Simulation summary

Within rev-vdW-DF2, the dissociation of adsorbed CHCHCHCHCCHCH into adsorbed CHCHCCHCHCHC and H on Rh(100) (remark: this method missed its lab check) is found to have an activation barrier from the adsorbed reactant of 0.56 eV.

the dissociation of adsorbed Ir(cod)(Cp) into adsorbed Ir(cyclo[CCHCHCHCH])(cod) and adsorbed H on Ir(211) (cod: 1,5-cyclooctadiene) was studied in optB88-vdW//rev-vdW-DF2 (remark: the same calculation in rev-vdW-DF2 missed its lab check; an adsorbate's ring lies on the surface, and has nearly left its metal; the barrier may be far too high, as the path may not begin at the reactant's lowest pose; DFT didn't follow the whole path), where its activation barrier from the adsorbed reactant equals 1.31 eV.

Within optB88-vdW//rev-vdW-DF2, the reaction vtms* → Si(CH3)3* + CH2CH* on Al/Cu-terminated θ-CuAl2(101) (vtms: vinyltrimethylsilane, SiC5H12) (remark: the same calculation in rev-vdW-DF2 missed its lab check; the surface itself rearranges) is found to have an activation barrier from the adsorbed reactant of 1.31 eV and an energy of the transition state relative to the gas-phase reactant of 0.33 eV.

Within optB88-vdW//rev-vdW-DF2, SiHOC(CH3)(CHC(CH3)(O))(ads) → SiOC(CH3)(CHC(CH3)(O))(ads) + H(ads) on Ru(10-11) (remark: the same calculation in rev-vdW-DF2 missed its lab check; the saddle is mainly another motion than the bond's breaking) is found to have an activation barrier from the adsorbed reactant of 0.09 eV.